| formula | space group | case | method | remark | γ_surf [J m⁻²] |
|---|---|---|---|---|---|
| V2O3 | C2/m | (100) surface, 14.9 Å film | DFT-HSE06 | doubtful: it includes the strain energy of another functional's geometry | 1.4 |
| Co2ZnGe | P4/mmm, no. 123 | (110) slab, slab thickness = 8.0 Å | optB86b-vdW | doubtful: it includes the strain energy of another functional's geometry | 1.5 |
| MgNbPt2 | P4/mmm, no. 123 | (110) slab, slab thickness = 8.1 Å | DFT-r2SCAN | - | 2.1 |
| MgLaPd | P-62m, no. 189 | (10-10) slab, slab thickness = 6.6 Å | DFT-HSE06 | doubtful: it includes the strain energy of another functional's geometry | 1.0 |
| SrAuP | P-6m2, no. 187 | (11-20) slab, slab thickness = 8.6 Å | DFT-PBEsol | - | 0.9 |
| SrYPt2P2 | P-3m1 | (11-20) surface, 6.1 Å film | DFT-r2SCAN | - | 1.3 |
| TiRuAgAl | I-4m2, no. 119 | (100) slab, slab thickness = 7.5 Å | DFT-PBEsol | - | 1.7 |
| Ti2CAs | R-3m | (11-20) surface, 6.3 Å film | DFT (LDA) | doubtful: it includes the strain energy of another functional's geometry | 2.3 |